First-principles data

At the HSE06 hybrid DFT level, brookite (titanium dioxide) shows a calculated direct gap Eg,dir of 3.764 eV. When it is measured, the band gap is 3.0 eV (brookite). At the DFT (PBE) level, vanadium pentoxide [I4/mmm, #139] shows a density ρ of 2.763 g cm⁻³, a mean nearest-neighbour distance of 1.792 angstrom, an a-axis lattice constant of 4.980 angstrom, a cell parameter along the c axis of 8.815 angstrom and an average distance from the V site to its 5 nearest neighbors of 1.805 angstrom. In experiments on V2O5 (rhombic, Pmmn), the density is 3.357 g/cm³ (291 K). At the MACE-MPA-0 (machine-learned potential) level, BaSrScTaO6 [P4/nmm] shows a formation enthalpy of -3.34 eV per atom. At the MACE-MPA-0 (machine-learned potential) level, RuCo3Si8 [Cmmm] (-1.5% biaxial strain in the (001) plane) shows a strain energy of 4.857 meV/atom and an average in-plane stress (σxx + σyy)/2 (tensile > 0) of -3.995 GPa. According to PET-OMAD-S (machine-learned potential), AlW6 [Fmmm] has an atomic volume of 15.5 Å3/atom. At the SCAN level, RbK3SeTe4 [Imm2, #44] (remark: doubtful: it includes the strain energy of another functional's geometry) shows a ΔE vs. R3m order of -0.399 meV/atom. According to revPBE, CuLuAsI [P3m1, #156] (at the lattice parameters of LuCuPI) has a calculated direct gap Eg,dir of 1.336 eV. At the PW91 level, Fe2Pt3Pd3 [Cmmm] (at 20 GPa) shows an average DOS within approximately ±0.2 eV of the Fermi level of 1.117 states/eV per atom, an electron spin polarization in an energy window around EF of -42.12 % and a maximum local spin moment of 3.062 μ_B.